formula; system; method; remark; phonon frequency at the scattering resonance [THz]
4H-SiC; Ge_Si, 4H phase, neutral defect on the Si h site; PBEsol (partly with r2SCAN force constants) + T-matrix; not checked against measurements; 6.0